| Crystal | Space group | Theory | Conduction-band effective mass [mₑ] |
|---|---|---|---|
| CdZn3S3Se | #160 | DFT (PBEsol) | 0.14 |